We ran HSE on Sc4PAsBiSb (P2/m) and found that its volume is 22.6 Å3/atom.
When Mg3AuCu2 (P-3m1) is calculated with PET-OMat-S (machine-learned potential), the C44 is 27.81 GPa, the isotropic Poisson ratio (VRH) is 0.307, the longitudinal sound speed in the polycrystalline material is 4.080 km/s, the polycrystalline shear wave velocity is 2.151 km/s and the Debye temperature ΘD from the average sound velocity is 281.8 K.
When NiAs-type titanium monosulphide (+4.5% shear strain between [11-20] and [1-100]) is calculated with DFT-LDA, the DOS within ~0.2 eV of EF is 0.511 states/eV per atom, the average band velocity magnitude at EF is 2.820 10⁵ m/s, the energy relative to the unstrained structure is 5.849 meV atom⁻¹ and the shearing stress is 3.286 GPa.
When TiCoAg (I4mm) is calculated with HSE12s, the Hill-averaged shear modulus GH is 75.13 GPa, the E_VRH is 191.9 GPa, the C11 is 221.3 GPa, the C12 is 129.9 GPa, the C13 is 106.5 GPa and the C33 is 179.3 GPa.
When SnGeSi6 (Pmm2) (+1.5% shear strain between [010] and [001]) is calculated with GFN1-xTB (tight binding), the lowest optical phonon frequency at Γ (imaginary shown as negative) is 49.02 cm-1.
When RbLiZrF6 (P312) (on the lattice of CsLiZrF6) is calculated with r2SCAN+D3(BJ)-ATM, the lowest optical phonon frequency at Γ (imaginary shown as negative) is 52.34 cm-1, the average ε∞ is 1.886, the polarization-averaged long-wavelength refractive index is 1.373 and the optical birefringence (extraordinary minus ordinary) is -0.019.
When Ni2ZnSb (Fm-3m) is calculated with HSE, the volume is 13.6 Å3/atom.
When Nb2AlC (R-3m) (+3% biaxial strain in the (0001) plane, other dimensions held) is calculated with HSE (remark: without LO-TO splitting), the highest Γ-point phonon frequency is 631 cm-1.
We ran GGA-PBEsol on AgPbSeF (P4/nmm) (-1% biaxial strain in the (001) plane) (remark: without LO-TO splitting) and found that its highest Γ-point phonon frequency is 250 cm-1.
We ran HSE on BaSnN2 (P4/nmm) and found that its calculated lowest direct band-gap energy E_dir is 1.119 eV.
We ran DFT-LDA on Ti2TaMo3 (P2/m) and found that its calculated band gap is 0.00 eV.
When HfZr4MoN6 (P3m1) is calculated with DFT-LDA, the DOS within ~0.4 eV of EF is 0.389 states/eV per atom.
We ran r²SCAN on SrPdCl6 (R-3) and found that its electron effective mass m* is 2.33 m_0.
When mercuric peroxide (Pa-3) is calculated with BLYP, the lowest optical phonon frequency at Γ (imaginary shown as negative) is 53.63 cm-1.
We ran AM05 on LiHg2AlSe4 (I-4) and found that its calculated lowest direct band-gap energy E_dir is 0.995 eV.
We ran HSE on PdSeO4 (C2/c) (+3.6% uniaxial strain along [100]) and found that its calculated band gap is 3.33 eV.